According to rev-vdW-DF2, the surface reaction CH₃COH_ads → CH₃CO_ads + H_ads on single-crystal Rh(111) has a breaking O-H bond distance at the TS of 1.40 Å, an absolute value of the transition-state imaginary frequency, frozen slab of 1189 cm-1, a net Bader charge of the adsorbate at the transition state of 0.00 e and a ZPE correction to the forward barrier of -0.21 eV. According to rev-vdW-DF2, the reaction Me-amd* + HCOOH* → HMe-amd* + HCOO* on Ru(10-11) (HMe-amd: N,N'-dimethylacetamidine, Me-amd: N,N'-dimethylacetamidinate) has a breaking O-H bond distance at the TS of 1.05 Å, a N–H distance in the transition state, forming bond of 1.63 Å, an absolute value of the transition-state imaginary frequency, frozen slab of 279 cm-1, a net Bader charge of the adsorbate at the transition state of -1.12 e and a ZPE correction to the forward barrier of -0.06 eV. At the rev-vdW-DF2 level, the reaction CH3CH(CH3)OH* → CH3CH(CH3)O* + H* on Ir(111) shows a breaking O-H bond distance at the TS of 1.46 Å, an absolute value of the transition-state imaginary frequency, frozen slab of 874 cm-1, a net Bader charge of the adsorbate at the transition state of -0.14 e and a ZPE correction to the forward barrier of -0.23 eV.